DFT results

[r²SCAN+rVV10] Ca₂Ge₂Sb (P4/mbm): wavelength (dip in reflectance) = 410 nm, reflectance (dip in reflectance) = 45 %
[r²SCAN+rVV10] MgSn₃Te₄ (P4/mmm): wavelength (dip in reflectance) = 520 nm, reflectance (dip in reflectance) = 52 %
[r2SCAN meta-GGA] Ir₂La₄Sn (Cmcm): wavelength (dip in reflectance) = 430 nm, reflectance (dip in reflectance) = 46 %
[r2SCAN meta-GGA] Ag4TeS4 (I4/m): wavelength (dip in reflectance) = 570 nm, reflectance (dip in reflectance) = 24 %
[r2SCAN meta-GGA] ScMnCu4Ga2 (P4/mmm): wavelength (dip in reflectance) = 440 nm, reflectance (dip in reflectance) = 41 %
[r2SCAN meta-GGA] EuIn₄ (C2/m): wavelength (dip in reflectance) = 740 nm, reflectance (dip in reflectance) = 61 %
[r2SCAN meta-GGA] Au₂CaGa₂ (I4/mmm): wavelength (dip in reflectance) = 390 nm, reflectance (dip in reflectance) = 41 %
[r2SCAN meta-GGA] MoPdRh₆ (P4/mmm): wavelength (dip in reflectance) = 420 nm, reflectance (dip in reflectance) = 73 %